Simulation summary

- Heusler AlCo2Ta, substitutional Pd on the Al site, site fraction 1/8: GGA-PBEsol mean density of states in a window of roughly ±0.4 eV centred on E_F 0.605 states/eV per atom, DOS spin polarization near E_F 12.23 %, total spin moment m_s of the cell 12.44 μB, maximum site-projected spin moment 0.869 μB
- NiCo3Fe3 (I4mm), (110)-oriented surface, 6.9-Å-thick slab: r²SCAN net magnetic moment μ 2.16 Bohr magnetons per atom
- ordered Mg0.5Zn0.5S (P-4m2), neutral He interstitial defect, 32-atom supercell at +1.5% (001) epitaxial strain: GW (G0W0@r²SCAN) theoretical widest DOS gap near the Fermi level E_F 4.174 eV, theoretical gap between the highest occupied and lowest unoccupied levels 4.174 eV
- Ni4Nb (Imma): LDA mean density of states in a window of roughly ±0.2 eV centred on E_F 0.523 states/eV per atom
- cubic perovskite VKF3: TM (remark: not the ground state) maximum site-projected spin moment 2.659 μB
- HfTeSe4 (C2/m), 2D sheet, 3-layer slab: TASK valence band maximum below the vacuum level 5.57 eV
- VMo6 (R-3m), (10-11) surface, 3.7 Å film: HSE12s theoretical band-gap energy 0.00 eV
- AuPt3Ca2Ge4 (C222): r²SCAN mean density of states in a window of roughly ±0.4 eV centred on E_F 0.400 states/eV per atom
- KReClF5 (I4mm): r²SCAN (remark: doubtful) conduction-band effective mass 8.27 m₀
- Au7Ni (Fm-3m), substitutional Pd on the Au site (next to 10 Au and 2 Ni), site fraction 1/28: r²SCAN+SOC energy of substitution -0.35 eV
- Al2In2PAs3 (P-4m2): r²SCAN theoretical band-gap energy 1.37 eV
- CrTaGe (P-62m), (10-10)-oriented surface, 11.6-Å-thick slab: HSE06 net magnetic moment μ 0.39 Bohr magnetons per atom